When NiLuSi2 [Cmcm, orthorhombic] is calculated with r²SCAN, the Bader partial charge averaged over Lu sites is 1.67 e, the Bader partial charge averaged over Ni sites is -1.10 e and the Bader partial charge averaged over Si sites is -0.28 e.
We ran r²SCAN+rVV10 on Ag2SrGeSe4 [I222, orthorhombic] and found that its Bader partial charge averaged over Ag sites is 0.29 e, its Bader partial charge averaged over Sr sites is 1.56 e, its Bader partial charge averaged over Ge sites is 1.03 e and its Bader partial charge averaged over Se sites is -0.80 e.
We ran r²SCAN on GaZnNb4C2 [P-6m2, hexagonal] and found that its Bader partial charge averaged over Nb sites is 1.28 e, its Bader partial charge averaged over Zn sites is -0.64 e, its Bader partial charge averaged over Ga sites is -0.71 e and its Bader partial charge averaged over C sites is -1.89 e.
We ran r²SCAN on Sr2CaPt2 [Immm] and found that its Bader partial charge averaged over Sr sites is 1.28 e, its Bader partial charge averaged over Ca sites is 1.24 e and its Bader partial charge averaged over Pt sites is -1.90 e.
We ran r²SCAN on MgAgGa [P-62m] and found that its Bader partial charge averaged over Mg sites is 1.58 e, its Bader partial charge averaged over Ag sites is -1.09 e and its Bader partial charge averaged over Ga sites is -0.49 e.
When YCa2SbO6 [R-3, rhombohedral] is calculated with r²SCAN, the Bader partial charge averaged over Ca sites is 1.60 e, the Bader partial charge averaged over Y sites is 2.23 e, the Bader partial charge averaged over Sb sites is 3.07 e and the Bader partial charge averaged over O sites is -1.42 e.
When Rb2KPaS4 [P2/m] is calculated with r²SCAN+rVV10, the Bader partial charge averaged over Rb sites is 0.81 e, the Bader partial charge averaged over K sites is 0.79 e, the Bader partial charge averaged over Pa sites is 2.35 e and the Bader partial charge averaged over S sites is -1.19 e.
When Sn3BaS6 [P21/m, monoclinic] is calculated with r²SCAN+rVV10, the Bader partial charge averaged over Ba sites is 1.47 e, the Bader partial charge averaged over Sn sites is 1.48 e and the Bader partial charge averaged over S sites is -0.98 e.
When C11H4F3NS [P-1, triclinic] is calculated with r²SCAN+rVV10, the Bader partial charge averaged over C sites is 0.25 e, the Bader partial charge averaged over H sites is 0.08 e, the Bader partial charge averaged over N sites is -1.34 e, the Bader partial charge averaged over S sites is 0.28 e and the Bader partial charge averaged over F sites is -0.68 e.
When Heusler GaMnCo2 is calculated with r²SCAN, the Bader partial charge averaged over Co sites is -0.37 e, the Bader partial charge averaged over Mn sites is 0.53 e and the Bader partial charge averaged over Ga sites is 0.21 e.
We ran r²SCAN+rVV10 on PaSrBr6 [C2/c, monoclinic] and found that its Bader partial charge averaged over Sr sites is 1.59 e, its Bader partial charge averaged over Pa sites is 2.32 e and its Bader partial charge averaged over Br sites is -0.65 e.
We ran r²SCAN+U on WLiP2O7 [P21, monoclinic] and found that its Bader partial charge averaged over Li sites is 0.92 e, its Bader partial charge averaged over W sites is 2.17 e, its Bader partial charge averaged over P sites is 3.89 e and its Bader partial charge averaged over O sites is -1.55 e.
When Bi6PtPd [C2/m, monoclinic] is calculated with r²SCAN+rVV10, the Bader partial charge averaged over Pd sites is -0.52 e, the Bader partial charge averaged over Pt sites is -0.86 e and the Bader partial charge averaged over Bi sites is 0.23 e.
We ran r²SCAN on Ga3PtPd2Zr3 [P-6, hexagonal] and found that its Bader partial charge averaged over Zr sites is 1.69 e, its Bader partial charge averaged over Pd sites is -1.37 e, its Bader partial charge averaged over Pt sites is -1.97 e and its Bader partial charge averaged over Ga sites is -0.12 e.
We ran r²SCAN on In2Ni9Ho [P4/mbm, tetragonal] and found that its Bader partial charge averaged over Ho sites is 1.65 e, its Bader partial charge averaged over Ni sites is -0.27 e and its Bader partial charge averaged over In sites is 0.41 e.
When Ba4SbBr3 [P2/c, monoclinic] is calculated with r²SCAN+rVV10, the Bader partial charge averaged over Ba sites is 1.23 e, the Bader partial charge averaged over Sb sites is -1.95 e and the Bader partial charge averaged over Br sites is -0.99 e.
We ran r²SCAN on Ga5RuCa [P4/mmm, tetragonal] and found that its Bader partial charge averaged over Ca sites is 1.26 e, its Bader partial charge averaged over Ru sites is -0.96 e and its Bader partial charge averaged over Ga sites is -0.06 e.
We ran r²SCAN+rVV10 on Cd3MnS4 [P-43m] and found that its Bader partial charge averaged over Cd sites is 0.93 e, its Bader partial charge averaged over Mn sites is 1.23 e and its Bader partial charge averaged over S sites is -1.00 e.
When ZnTeO4 [Pnc2, orthorhombic] is calculated with r²SCAN, the Bader partial charge averaged over Zn sites is 1.45 e, the Bader partial charge averaged over Te sites is 3.42 e and the Bader partial charge averaged over O sites is -1.22 e.
We ran r²SCAN on Mo13Nb3 [Pm-3m, cubic] and found that its Bader partial charge averaged over Nb sites is 0.67 e and its Bader partial charge averaged over Mo sites is -0.15 e.
When La8C3N [P63mc, hexagonal] is calculated with r²SCAN, the Bader partial charge averaged over La sites is 0.97 e, the Bader partial charge averaged over C sites is -1.97 e and the Bader partial charge averaged over N sites is -1.82 e.
When MgGdRbTe3 [Cmcm, orthorhombic] is calculated with r²SCAN+rVV10, the Bader partial charge averaged over Rb sites is 0.81 e, the Bader partial charge averaged over Gd sites is 1.77 e, the Bader partial charge averaged over Mg sites is 1.59 e and the Bader partial charge averaged over Te sites is -1.39 e.
We ran r²SCAN on GaY8P3Se4 [R-3m, rhombohedral] and found that its Bader partial charge averaged over Y sites is 1.77 e, its Bader partial charge averaged over Ga sites is -2.11 e, its Bader partial charge averaged over P sites is -2.01 e and its Bader partial charge averaged over Se sites is -1.50 e.
We ran r²SCAN on Al7Zn2Cr2 [C2/m, monoclinic] and found that its Bader partial charge averaged over Cr sites is -0.89 e, its Bader partial charge averaged over Zn sites is -1.25 e and its Bader partial charge averaged over Al sites is 0.61 e.
When Zr5RhCu4 [P4/mmm] is calculated with r²SCAN, the Bader partial charge averaged over Zr sites is 1.33 e, the Bader partial charge averaged over Rh sites is -1.65 e and the Bader partial charge averaged over Cu sites is -1.25 e.
We ran r²SCAN on Ga2AgRh4Cr [P4/mmm, tetragonal] and found that its Bader partial charge averaged over Cr sites is 1.03 e, its Bader partial charge averaged over Rh sites is -0.54 e, its Bader partial charge averaged over Ag sites is 0.00 e and its Bader partial charge averaged over Ga sites is 0.56 e.
We ran r²SCAN on TmNaS2 [R-3m, rhombohedral] and found that its Bader partial charge averaged over Na sites is 0.87 e, its Bader partial charge averaged over Tm sites is 1.98 e and its Bader partial charge averaged over S sites is -1.42 e.
When Ga2Zn8Ag3 [R-3m, rhombohedral] is calculated with r²SCAN, the Bader partial charge averaged over Ag sites is -0.16 e, the Bader partial charge averaged over Zn sites is 0.06 e and the Bader partial charge averaged over Ga sites is 0.00 e.
When AgPt6KB2 [P6/mmm, hexagonal] is calculated with r²SCAN, the Bader partial charge averaged over K sites is 0.70 e, the Bader partial charge averaged over Pt sites is -0.32 e, the Bader partial charge averaged over Ag sites is 0.34 e and the Bader partial charge averaged over B sites is 0.45 e.
When Tl3Y2NpS6 [C2/m] is calculated with r²SCAN+rVV10, the Bader partial charge averaged over Tl sites is 0.61 e, the Bader partial charge averaged over Y sites is 2.01 e, the Bader partial charge averaged over Np sites is 1.89 e and the Bader partial charge averaged over S sites is -1.29 e.
When cerous bromide [P63/m, hexagonal] is calculated with r²SCAN+U, the Bader partial charge averaged over Ce sites is 2.02 e and the Bader partial charge averaged over Br sites is -0.67 e.
We ran r²SCAN on Cu15Ge4 [I-43d, cubic] and found that its Bader partial charge averaged over Cu sites is 0.04 e and its Bader partial charge averaged over Ge sites is -0.14 e.